OH-terminated α-cristobalite SiO2(101) with 4.9 single Si-OH groups per nm², loss peak (mostly the O-H stretch of OH bonded to Hf; the higher in wavenumber of 2 such) in the infrared difference spectrum (after less before, reacting groups only, field normal to the surface, 20 cm-1 line width) of the step Hf-O-H* + SiH3(NiPr2) → Hf-O-SiH3* + HNiPr2 (earlier: HfCl4 binds at O-H and loses Cl as HCl, then H2O replaces the grafted group's Cl with OH, releasing HCl (three times)), 1.6 nm² cell
functional: r2SCAN+rVV10
remark: not checked against measurements; the product may have lower forms
equivalent single-line IR intensity of the bleach (peak-height basis, per cell): 100 km/mol